DFT results

According to DFT (PBEsol), the band of the symmetric C-H stretch of CH3 bonded to N (one mode per cell) at the reacting site before the step O-Hf(NEtMe)(OH)2* + H2O → O-Hf(OH)3* + HNEtMe (earlier: Hf(NEtMe)4 binds at O-H and loses NEtMe as HNEtMe, then H2O replaces the grafted group's NEtMe with OH, releasing HNEtMe (twice)) on α-cristobalite SiO2(101) with 4.9 single silanols per nm² (1.6 nm² cell) (remark: not checked against measurements) has an infrared intensity per cell for polarization perpendicular to the surface of 4.5 km/mol.

At the r2SCAN+rVV10 level, the band of the bend of SiH bonded to Ge and two Si (2 modes per cell) at the reacting site before the step SiH2Cl* → SiH* + HCl(g) (at two bonded surface atoms (Ge-SiH2Cl and Ge-H)) on otherwise H-covered Si(110) (1.3 nm² cell) (remark: not checked against measurements) shows an infrared intensity per cell for polarization perpendicular to the surface of 1.3 km/mol.

At the rev-vdW-DF2 level, the band of the up-and-down vibration of H bonded to three Mo (mixed with the in-plane vibration of H bonded to three Mo; one mode per cell) at the reacting site after the step Et* → CH2=CH2* + H* (earlier: Et is adsorbed alone) on Mo(110) (clean) (in-plane cell area of 1.1 nm²) (remark: not checked against measurements; the product may have lower forms) shows an infrared intensity per cell for polarization perpendicular to the surface of 0.4 km/mol.

According to DFT (PBEsol), the band of the antisymmetric Al-O stretch of O bonded to two Al and Hf (mixed with the skeletal bend at Hf bonded to Cl and three O; 3 modes per cell) at the reacting site after the step O-H* + (O)2HfCl2* → (O)3HfCl* + HCl (earlier: HfCl4 binds at O-H and loses Cl as HCl, then the grafted group loses Cl as HCl to another O-H) on hydroxylated α-Al2O3(0001), with 15.3 bridging OH per nm² (1.4 nm² cell) (remark: not checked against measurements; the product may have lower forms; less sure, as it couples to atoms that were held; rough, from few k-points) has an infrared band strength per cell, summed over the two in-plane axes of 710 km/mol.

At the DFT (PBEsol) level, the band of the antisymmetric N-H stretch of weakly hydrogen-bonded NH2 bonded to Si (3 modes per cell) at the reacting site before the step N-H* + Mo(NtBu)2(NMe2)2 → N-Mo(NtBu)2(NMe2)* + HNMe2 on β-Si₃N₄(0001) covered with NH₂ (6.0 nm⁻²) and NH (6.0 nm⁻²) (in-plane cell area of 1.5 nm²) (remark: not checked against measurements; rough, from few k-points) shows an infrared band strength per cell, summed over the two in-plane axes of 110 km/mol.

According to DFT (PBEsol), the band of the torsion of CH3 bonded to C (mixed with the skeletal bend at N bonded to two C and Hf; skeletal bend at Hf bonded to three N and O; one mode per cell) at the reacting site after the step O-H* + Hf(NEtMe)4 → O-Hf(NEtMe)3* + HNEtMe on Ge(100)-(2×1), with one OH and one H on each dimer, and every OH on the same side of the row (1.3 nm² cell) (remark: not checked against measurements; the product may have lower forms) has an infrared intensity per cell for polarization perpendicular to the surface of 7.9 km/mol.

According to DFT (PBEsol), the band of the Hf-O stretch of OH bonded to two Hf (mixed with the antisymmetric Hf-O stretch of O bonded to three Hf and Mo; one mode per cell) at the reacting site after the step O-H* + MoF6 → O-MoF5* + HF on hydroxylated monoclinic HfO₂(-111) with terminal and bridging OH densities of 2.3 and 2.3 nm⁻² respectively (in-plane cell area of 1.3 nm²) (remark: not checked against measurements; other bonds also changed, which the equation doesn't show; the product may have lower forms; less sure, as it couples to atoms that were held) has an infrared intensity per cell for polarization perpendicular to the surface of 0.2 km/mol.

At the r2SCAN+rVV10 level, the band of the Ir-O stretch of O bonded to Ir and Mo (one mode per cell) at the reacting site after the step MoOCl4 → MoOCl3* + Cl* on Ir(111) (clean) (in-plane cell area of 1.0 nm²) (remark: not checked against measurements; the product may have lower forms) shows an infrared intensity per cell for polarization perpendicular to the surface of 9.0 km/mol.

According to r2SCAN+rVV10, the band of the symmetric C-H stretch of CH3 bonded to three Ru (3 modes per cell) at the reacting site after the step AlMe2* → AlMe* + Me* (earlier: AlMe3 monomer dissociates at its bond to Me) on Ru(0001) (clean) (in-plane cell area of 1.0 nm²) (remark: not checked against measurements; one Me had left the Al atom beforehand, which the equation doesn't show; the product may have lower forms) has an infrared intensity per cell for polarization perpendicular to the surface of 1.5 km/mol.

At the DFT (PBEsol) level, the band of the O-H stretch of weakly hydrogen-bonded OH bonded to Ga and W (one mode per cell) at the reacting site after the step O-H* + WF6 → O-WF5* + HF on a-InGaZnO₄ terminated by OH at an areal density of 6.9 nm⁻² (in-plane cell area of 1.2 nm²) (remark: not checked against measurements; one small patch, and a learned potential made the glass; the product may have lower forms) shows an infrared intensity per cell for polarization perpendicular to the surface of 19 km/mol.

At the r2SCAN+rVV10 level, the band of the antisymmetric deformation of CH3 bonded to Si (6 modes per cell) at the reacting site after the step SiMe3(NMe2) → SiMe3* + NMe2* on clean hexagonal La₂O₃(0001) (in-plane cell area of 1.2 nm²) (remark: not checked against measurements; the product may have lower forms) shows an infrared intensity per cell for polarization perpendicular to the surface of 12 km/mol.

According to r2SCAN+rVV10, the band of the twist of CH2 bonded to C and N (3 modes per cell) at the reacting site after the step Si-H* + Hf(NEtMe)4 → Si-Hf(NEtMe)3* + HNEtMe on dimerized 2×1 (100) surface of Si₀.₅Ge₀.₅ with one hydrogen atom chemisorbed on each dimer atom (in-plane cell area of 1.2 nm²) (remark: not checked against measurements; one random arrangement of the alloy; the product may have lower forms) has an infrared intensity per cell for polarization perpendicular to the surface of 3.5 km/mol.